At the HISS level, interstitial H in amorphous In-Ga-Zn oxide (In:Ga:Zn = 2:3:1) (174-atom sample no. 4) (remark: a learned potential made the glass; not checked against measurements) shows a transition level below conduction band (+1/-1, between each charge's most stable site, counting only the hydride at -1) of -0.65 eV and a transition level below conduction band (+1/-1, between each charge's most stable site) of -0.33 eV.
At the r2SCAN molecular dynamics level, the recoil ejection of SiF from the surface of bare buckled-dimer Si(100)-p(2×2) + F (1.7 nm⁻²) (kick along the outward normal to the group SiF as a whole, which has 3 Si-Si bonds to the surface and whose Si lies 1.51 Å below the highest atom, 1.18 nm² cell at 0 K, one trajectory after a recoil of 8.285 eV) shows a force pulling the SiF back (at 99.76 fs) of 0.52 eV/Å and a force pulling the SiF back (at 122.62 fs) of 0.24 eV/Å.
According to DFT (r2SCAN), an O atom (bonded to 2 In and 1 Ga; 2.79 Å from the defect) at an O vacancy holding one H (charge -1; as H on metal; the missing O was bonded to 4 In; nearest metals In at 2.0 Å, In at 2.1 Å, In at 2.2 Å, In at 2.8 Å and Ga at 3.3 Å) in amorphous In-Ga oxide (In:Ga = 1:2) (remark: such values missed their lab check; a learned potential made the glass; metals trap two of the electrons, and in HSE06 such forms are almost never as stable as charge +1) has a quadrupole coupling C_Q of ¹⁷O of 4.63 MHz and a field-gradient asymmetry η of 0.80.
According to a collision-limit estimate on r2SCAN-D4//PBE0-D3(BJ), the gas-phase reaction SnCl4 → SnCl3 + Cl (remark: not checked against measurements) has a log10 of an upper bound on the high-pressure rate constant in s⁻¹ (200 °C) of -19.8, a log10 of an upper bound on the high-pressure rate constant in s⁻¹ (300 °C) of -13.3 and a log10 of an upper bound on the high-pressure rate constant in s⁻¹ (400 °C) of -8.7.
At the hybrid DFT (HSE06) level, oxygen vacancy (V_O) in the vicinity of the SiO₂/Si(111) interface (5.6 Å into the amorphous SiO2 from interface 2, at a site bonded to 2 Si) (remark: one site in one model) shows a net spin moment (charge state +1) of 1 μB, a shortest distance across the vacancy, Si-Si (charge state +1) of 4.09 Å and a largest Hirshfeld spin of one atom, on Si (charge state +1) of 0.60 μB.
At the RPBE level, the point defect Heᵢ in α-cobalt (in the lowest form on its migration path) shows a local moment on the solute of 0.0 μB and a change in the total moment from the defect of -0.1 μB.
According to DFT-PBEsol, the Σ27 (115)[1-10] symmetric tilt grain boundary in CsCl-type RhAl (remark: not checked against measurements) has a grain boundary energy of 1.426 J/m².
According to HSE06 on r2SCAN geometries, S substituting for Sb at an intrinsic stacking fault (ISF) on (111) in gallium antimonide [F4̄3m] (charge +1) (remark: not checked against measurements) has a segregation energy (on the site nearest the fault plane, negative if bound, from the side of the polar fault on which the guest's energy is lower) of -0.004 eV.
According to RPBE + transition-state theory with a kT/h prefactor, a Ge dangling bond bonded to two Si atoms and one Ge atom near the interface between SiO₂ and fully relaxed Si₀.₇₅Ge₀.₂₅(001) (1.4 Å into the Si0.75Ge0.25 from interface 1, total charge 0, reaction: Ge• + H2 → Ge-H + H) (remark: one path at one site in one model; the released atom ends up bonded, not free; the same calculation in HSE06 missed its lab check) has a log10 of the zero-point-corrected reverse rate per second (at 125 °C) of 3.3 and a log10 of the zero-point-corrected reverse rate per second (at 400 °C) of 7.5.
According to LDA + Kubo-Greenwood on PBEsol geometries, randomly placed Si atoms on Ni sites in NiSi [Pnma] (6.2 per 100 lattice sites, or 12% of the Ni sites, atoms at rest, averaged over directions) (remark: not checked against measurements; a cell changed shape, which a film might not allow) has a residual resistivity of 77.6 μΩ cm and a residual resistivity per defect concentration of 12 μΩ cm per % of sites.
At the hybrid DFT (HSE06) level, the point defect As_Mg in magnesium oxide (charge +3) shows a distance from As to O (the 6 nearest O) of 1.86 Å and a stretching force constant between As and O (the 6 nearest O) of 6.7 eV/Å².
According to ωB97M-V/SMD//B3LYP-D4 with 12 explicit outer waters, the aqueous equilibrium [WO2F(OH)(H2O)2] ⇌ [WO2F(OH)2(H2O)]⁻ + H⁺ (remark: this method missed its lab check; the method's mean absolute error on like measurements is 1.6 log units) has a pKa at 25 °C of 1.2 and a standard Gibbs energy of reaction at 25 °C of 6.9 kJ/mol.
At the DFT (r2SCAN) level, a Ga atom (with a share of the trapped electrons; neighbours O at 1.88, 1.90 and 1.92 Å; nearest metal Ga at 2.65 Å; 3.6 Å from the defect) at an O vacancy holding one H (charge -1; as H on metal; the missing O was bonded to 1 In and 2 Zn; nearest metals Zn at 1.9 Å, In at 2.2 Å, Zn at 2.4 Å, Ga at 3.0 Å and Zn at 3.5 Å) in amorphous InGaZnO₄ (a-InGaZnO₄) (remark: not checked against measurements; a learned potential made the glass; metals trap two of the electrons, and in HSE06 such forms are almost never as stable as charge +1; without the cell's charged background, about 0.2 eV higher per unit of positive charge; with the core hole its sign may differ) shows an initial-state Ga 1s binding-energy shift (relative to its element's mean in the defect-free film) of -0.15 eV and an initial-state Ga 1s binding-energy shift (relative to the same atom without the defect) of -0.16 eV.
According to DFT (r2SCAN), Ir [Fm-3m] (under a constant hydrostatic tension of 2 GPa, in tension along [100], other stresses relaxed, stress and strain counted from the hydrostatic state) has a lowest phonon frequency (over a small supercell's wavevectors without the translations, negative if imaginary, at 10% tensile strain) of 1.25 THz.
According to LAK on r2SCAN geometries, an O atom (bonded to 1 In, 1 Ga and 1 Zn at 1.79 to 2.08 Å) in amorphous In-Ga-Zn oxide (In:Ga:Zn = 2:2:1) (defect-free, quenched sample 1) (remark: such values missed their lab check; a learned potential made the glass) has a quadrupole coupling C_Q of ¹⁷O of 4.78 MHz.
At the PBE0-D3(BJ)//ωB97X-D3(BJ) level, the gas-phase electron-impact dissociative ionization e + XeF₄ → XeF₃⁺ + F + 2e (remark: not checked against measurements) shows a thermochemical threshold energy at 0 K of 13.06 eV.
At the HSE06 (partly with r2SCAN force constants) + T-matrix and Boltzmann transport level, the point defect K_C in zinc-blende silicon carbide (charge +3, no free-carrier scattering, 1e20 defects/cm³) (remark: the same calculation in r2SCAN missed its lab check on dopants that give free carriers; the defect's scattering is probably a little low; from a small supercell, whose images affect the defect strongly) shows a mean phonon-defect scattering rate from the force-constant change alone (2 THz) of 0.63 ns⁻¹, a mean phonon-defect scattering rate from the force-constant change alone (3 THz) of 5.4 ns⁻¹, a mean phonon-defect scattering rate from the force-constant change alone (4 THz) of 95 ns⁻¹, a mean phonon-defect scattering rate from the force-constant change alone (6 THz) of 69 ns⁻¹, a mean phonon-defect scattering rate from the force-constant change alone (8 THz) of 150 ns⁻¹ and a mean phonon-defect scattering rate from the force-constant change alone (12 THz) of 170 ns⁻¹.
According to rev-vdW-DF2//r2SCAN+rVV10, the reaction MoCl5 → MoCl4* + Cl* at a full inhibitor layer of acetylacetone (enol) (bound by Hacac + OH* → C5H7O2* + H2O; 3.0 per nm²), less one molecule per cell, on hydroxylated monoclinic ZrO₂(1̄11) facet bearing 4.5 bridging OH groups per square nanometer (1.33 nm² cell) (remark: not checked against measurements; an unconfirmed saddle; the reference layer relaxed to a lower form) has a transition-state energy (relative to the separated reactants) of -1.24 eV and a shift of the transition-state energy by the inhibitor (inhibited less uninhibited surface, each at its best site) of 1.24 eV.
According to HISS, an O dangling bond (backed by one Ge) with added H near the interface of GeO2 on Ge(001) (model 2) (4.3 Å into the amorphous GeO2 from interface 2) (remark: one site in one model; a lower structure may be missing; includes a wider rearrangement of the stack; not checked against measurements) has a passivation reaction energy (negative if exothermic) exchanging atoms with H2 molecules (Fermi level at mid-gap of Ge) of -1.99 eV.
At the r2SCAN ΔSCF level, a hydroxyl's O at interstitial H (charge -1; with two electrons trapped on metals) in amorphous mixed oxide of indium, gallium and zinc in the atomic proportions 2:1:1 (remark: a learned potential made the glass; without the cell's charged background, about 0.2 eV higher per unit of positive charge; most sites may ionize in a larger cell; some sites aren't minima in HSE06; most sites include a lasting rearrangement of the glass; most sites are probably less stable than at charge +1) shows a core-level O 1s binding-energy shift (relative to its element's mean in the defect-free film, mean over 27 sites) of 1.15 eV, a core-level O 1s binding-energy shift (relative to its element's mean in the defect-free film, lowest of 27 sites) of 0.13 eV, a core-level O 1s binding-energy shift (relative to its element's mean in the defect-free film, highest of 27 sites) of 2.46 eV, a core-level O 1s binding-energy shift (relative to its element's mean in the defect-free film, mean over the 5 sites where it's bonded to 2 In and 1 Zn) of 1.15 eV, a core-level O 1s binding-energy shift (relative to its element's mean in the defect-free film, mean over the 6 sites where it's bonded to 3 In) of 1.19 eV and a core-level O 1s binding-energy shift (relative to its element's mean in the defect-free film, mean over the 4 sites where it's bonded to 1 In and 1 Ga) of 1.02 eV.
According to r2SCAN+rVV10, polar orthorhombic (Pca21) ZrO₂ with Mg on 3.12% of the cation sites and compensating vacancies on 1.56% of the O sites ((001) film at 0% biaxial strain, one quasi-random Zr31MgO63 cell, uniform polarization reversal with the polar and spacer layers swapping roles) (remark: this method missed its lab check; real films switch at far lower fields) has an intrinsic coercive field from the path's steepest slope (forward) of 8.5 MV/cm and an intrinsic coercive field from the path's steepest slope (backward) of 6.6 MV/cm.
According to rev-vdW-DF2//r2SCAN+rVV10, the reaction GeH2(g) + Cl* → GeH2Cl* (insertion in a surface bond) at a surface Ge atom next to Ge on Cl-covered Si(001)-2×1 (2.36 nm² cell) (remark: not checked against measurements; a barrierless path may exist) has an activation barrier (from the adsorbed state) of 0.02 eV, a transition-state energy (relative to the separated reactants) of -0.49 eV, a reverse barrier of 1.55 eV and an overall barrier (largest rise from any state to a later one) of 0.02 eV.
According to B3LYP-D4/C-PCM with no outer waters, the [Ru(C₆H₄O₂)₂(H₂O)₂]⁻ anion in water (octahedral, doublet, ligand bound by 4 phenolic O; ligand, in any protonation state: catecholate) has a highest harmonic wavenumber of 3802 cm-1.
According to RPBE//rev-vdW-DF2, SiH adlayer on the Mo(321) surface (1.11 nm² cell) has a mean formation energy per adsorbate (0.9 per nm², against SiH4(g) and H2(g)) of -1.49 eV, a mean formation energy per adsorbate (3.6 per nm², against SiH4(g) and H2(g)) of -1.46 eV, a mean formation energy per adsorbate (5.4 per nm², against SiH4(g) and H2(g)) of -1.35 eV, a mean formation energy per adsorbate (7.2 per nm², against SiH4(g) and H2(g)) of -1.25 eV, a mean formation energy per adsorbate (9.0 per nm², against SiH4(g) and H2(g)) of -1.16 eV and a mean formation energy per adsorbate (10.8 per nm², against SiH4(g) and H2(g)) of -1.12 eV.